Computed values

At the transition-state theory on ωB97M-V//r2SCAN+rVV10 level, the reaction O-H* + Hf(NMe2)4 → O-Hf(NMe2)3* + HNMe2 (Hf(NMe2)4 = tetrakis(dimethylamido)hafnium) at a full inhibitor layer of butyl(dimethylamino)dimethylsilane (bound by SiMe2(nBu)(NMe2) + H* → SiC6H15* + C2H7N; 2.1 per nm²) on OH-terminated amorphous SiO2 (4.1 OH nm⁻²) (cell footprint 1.45 nm², gas pressure set to 10 Pa) (remark: not checked against measurements; from a constrained structure, not a true saddle; one patch of a glass that a learned potential made; the slab has a lower form; the true top may be higher; with estimated vibrations) shows a k_B T² d ln k/dT for the reaction from the adsorbed state at 250 °C of 0.80 eV, a common logarithm of the forward reaction rate coefficient (per second, from the adsorbed state) at 250 °C of 2.2, a log10 of the back-reaction rate constant in s⁻¹ at 250 °C of 0.3 and a log10 of the reactive sticking coefficient at 250 °C of -9.2.